Al7Sn [#123], lattice parameters set to GaAl7 values by r2SCAN meta-GGA → N(E) within ~0.2 eV of EF 0.374 states/eV per atom
TiZr2HfN4 [#12], -1% [001] uniaxial strain by GGA-PBEsol → N(E) within ~0.2 eV of EF 0.357 states/eV per atom, strain energy Es 1.263 meV per atom, uniaxial tensile stress (negative in compression) -3.627 GPa
LiCNi3 [#221] by GGA-PBE → N(E) within ~0.2 eV of EF 0.861 states/eV per atom, electron spin polarization in an energy window around EF 22.38 %, polycrystalline shear modulus in the Voigt-Reuss-Hill approximation 50.75 GPa, VRH Young's modulus 137.8 GPa, C11 312.1 GPa, C12 86.97 GPa
NbRuSr2O6 [#123] by DFT-LDA → N(E) within ~0.2 eV of EF 0.415 states/eV per atom, electron spin polarization in an energy window around EF -6.38 %, largest atomic spin magnetic moment 0.346 Bohr magnetons
Fe2Ni [#225] by LAK → N(E) within ~0.2 eV of EF 0.646 states/eV per atom, electron spin polarization in an energy window around EF -60.30 %, largest atomic spin magnetic moment 3.195 Bohr magnetons
ZnNa2Ge [#63] by r2SCAN meta-GGA (remark: doubtful) → N(E) within ~0.2 eV of EF 0.062 states/eV per atom
NbVCN [#156] by r2SCAN meta-GGA → N(E) within ~0.2 eV of EF 0.506 states/eV per atom, ⟨vF⟩ 3.544 10⁵ m/s
PdSb4 [Ccce] by GGA-PBEsol → N(E) within ~0.2 eV of EF 0.602 states/eV per atom
InNbCSn [#156], at 0.5 GPa by r2SCAN+rVV10 → N(E) within ~0.2 eV of EF 0.428 states/eV per atom, ⟨vF⟩ 3.797 10⁵ m/s
TiZr2Hf2N5 [#107], [001]–[110] shear strain: +1.2% by GGA-PBE → N(E) within ~0.2 eV of EF 0.351 states/eV per atom
NbGe2Sb [#160] by DFT-LDA → N(E) within ~0.2 eV of EF 0.607 states/eV per atom, ⟨vF⟩ 3.420 10⁵ m/s
MnNb [#65] by PW91 → N(E) within ~0.2 eV of EF 1.100 states/eV per atom, ⟨vF⟩ 3.936 10⁵ m/s, electron spin polarization in an energy window around EF 34.70 %, largest atomic spin magnetic moment 0.742 Bohr magnetons
TaSiC2 [P3m1] by DFT-LDA → N(E) within ~0.2 eV of EF 0.498 states/eV per atom, ⟨vF⟩ 3.286 10⁵ m/s
TaGeSi [#43] by AM05 → N(E) within ~0.2 eV of EF 0.288 states/eV per atom
CoPt3Si4 [Pm] by DFT-LDA → N(E) within ~0.2 eV of EF 0.282 states/eV per atom
InGaSbAs [R3m] by GGA-PBEsol → N(E) within ~0.2 eV of EF 0.110 states/eV per atom
Pt6GeSi2 [#174], under biaxial strain of -1.5% in the (0001) plane by rSCAN → N(E) within ~0.2 eV of EF 0.195 states/eV per atom
B2 WMo [Pm-3m] by r2SCAN meta-GGA → N(E) within ~0.2 eV of EF 0.476 states/eV per atom, ⟨vF⟩ 6.582 10⁵ m/s, total energy with respect to the Ama2 structure -107.0 meV per atom
Ni3PtSi4 [#146], at 3 GPa by DFT-LDA → N(E) within ~0.2 eV of EF 0.362 states/eV per atom
Nb2AsP [Imm2], +1.6% biaxial strain in the (001) plane, other dimensions held by TPSS (remark: doubtful) → N(E) within ~0.2 eV of EF 0.171 states/eV per atom, ⟨vF⟩ 3.123 10⁵ m/s
AgCo [#166] by rSCAN → N(E) within ~0.2 eV of EF 0.542 states/eV per atom, ⟨vF⟩ 5.360 10⁵ m/s, electron spin polarization in an energy window around EF -53.12 %, largest atomic spin magnetic moment 2.010 Bohr magnetons
Cu3Zn7 [#5], lattice parameters set to Au7Cu3 values by LDA (VWN) → N(E) within ~0.2 eV of EF 0.321 states/eV per atom
gamma-Nb4N3 [I4/mmm], -0.75% biaxial strain in the (110) plane by PW91 → N(E) within ~0.2 eV of EF 0.407 states/eV per atom
CdCuPb2O4 [#123], at 3 GPa by r2SCAN+SOC → N(E) within ~0.2 eV of EF 0.103 states/eV per atom